DFT results

| crystal | space group | system | functional | remark | result |
|---|---|---|---|---|---|
| amorphous ternary oxide containing indium and gallium in a mole ratio of 1 to 1 | - | Ga atom (bonded to 4 O; 2.99 Å from the defect) at interstitial H (charge -1; as H on metal; nearest metals In at 1.8 Å, In at 2.2 Å, In at 2.5 Å, Ga at 3.0 Å and Ga at 3.2 Å) | HSE06 on r2SCAN geometries | such values missed their lab check; a learned potential made the glass; usually not the lowest form at this charge | ⁷¹Ga quadrupole coupling C_Q (eQV_zz/h) -11.1 MHz |
| the reaction cyclo[C(CH2O)CHCHCHCH]* → cyclo[C(CHO)CHCHCHCH]* + H* on Pt(111) | - | - | r2SCAN+rVV10//rev-vdW-DF2 | the same calculation in rev-vdW-DF2 missed its lab check | activation energy from the adsorbed reactant 0.36 eV |
| BN | F-43m | Be on B's site next to interstitial H, charge -1, spin 1/2, about C3v symmetry, nucleus: H with 1 Be at 1.49 Å and 3 B at 1.62 Å, part of the defect and with the most spin | DD-PBE0 on HSE06 geometries | this charge is never the stable one | isotropic component of the ¹H hyperfine tensor 1271 MHz; T(¹H) (A∥ = A$_{iso}$ + 2T) 1.45 MHz; integrated spin magnetization in the atom's Voronoi volume 0.474 electrons |
| GaN(10$\bar{1}$0) surface passivated with one fluorine atom on every top-layer gallium and one hydrogen atom on every top-layer nitrogen | - | etch step *GaF + HCl(g) → *GaF-Cl + H (on 1 N) (HCl splitting its H-Cl bond), 0.99 nm² slab model | rev-vdW-DF2//r2SCAN+rVV10 | not checked against measurements | E$_{a}$ (from the adsorbed state) 2.49 eV; energy of the transition state with respect to the infinitely separated reactants 2.08 eV; reverse activation barrier 1.65 eV |
| amorphous HfO2 with 6.7 OH per nm² | - | surface Hf atom (bonded to 7 O, and to Si of the adsorbate; 3.3 Å below the adsorbate-free surface's top heavy atom) beside intact adsorbed SiH2, coverage 0.84 per nm² | r2SCAN ΔSCF on r2SCAN+rVV10 geometries | its lab check passed, but had no case like this; one small patch, and a learned potential made the glass; its calibration, in a metal, may not carry over; at best metastable, as a reacted form is lower; a bond of the surface opens; less sure for a transition metal in a compound | Hf 4f7/2 BE (vs. E$_{vac}$ of the adsorbate-free surface, one-point calibration to experiment) 19.96 eV |
| the gas-phase ion-pair formation e⁻ + W(vtms)(CO)4 → W(vtms)(CO)3⁻ (rearranged) + CO⁺ + e⁻ | - | vtms: vinyltrimethylsilane | B2GP-PLYP-D3(BJ)//ωB97X-D3(BJ) | not checked against measurements | 0 K thermochemical limit for the reaction 14.14 eV |
| substrate-free ZrO$_{2}$ film with a thickness of 6 cation layers, cut parallel to the (001) plane of the polar Pca21 crystal | - | c-axis polar slab, 1×2 periodicity, 2 × (OH⁻ on the positive, H⁺ on the negative face), 1 La_Zr plus 1 H_i per 53 Å² cell, dopants in the top cation layer of the P+ surface | one-shot HSE06 on r2SCAN+rVV10 orbitals and geometries | not checked against measurements; sensitive to the arrangement of H; the k-mesh can miss a band edge | ionization energy at the positive polar face 7.09 eV; ionization potential (IP) of the negative polar face 6.46 eV; E$_{ea}$ (positively polarised face) 1.93 eV; electron affinity χ of the negatively poled surface 1.30 eV; computed band-gap energy (counting any surface states) 5.2 eV |
| threefold-coordinated Ga with a dangling bond, bonded to two Sb and one O, near the interface of Al$_{2}$O$_{3}$ on the Ga-terminated GaSb(001) surface | - | 0.2 Å into the GaSb from interface 1, the upper cation-terminated (001) face of GaSb against Al2O3, total charge +1, reaction: Ga-H + H on an anion → bare Ga + H2 | HSE06 | one path at one site in one model; not checked against measurements | activated-complex energy relative to an isolated uncharged dangling bond, H$_{2}$ in vacuum and a hole at the GaSb valence-band top 0.16 eV; final-state energy relative to the isolated neutral dangling bond, gas-phase H$_{2}$ and a hole at the GaSb VBM -0.06 eV |